Sn3Cu2 [No. 194] by DFT (r2SCAN) → formation enthalpy 0.1 eV/atom
Al3CuIr4 [No. 69] by HISS (remark: doubtful) → DOS within ~0.4 eV of EF 0.200 states/eV per atom